Computed values

1. (-111)-oriented monoclinic HfO2 after surface hydroxylation (2.3 × 10¹⁴ terminal and 2.3 × 10¹⁴ bridging OH groups/cm²), C atom (in C8H10O2Ru; bonded to 3 H and C; one of 2 alike) of the adsorbed product of the step Ru(dmbd)(CO)3 → Ru(dmbd)(CO)2* + CO (dmbd = 2,3-dimethylbutadiene), coverage = 0.76/nm2: HSE06 ΔSCF on r²SCAN+rVV10 geometries (remark: its lab check passed, but had no case like this; the product may have lower forms) C 1s BE (vs. E_vac of the adsorbate-free surface, one-point calibration to experiment) 289.78 eV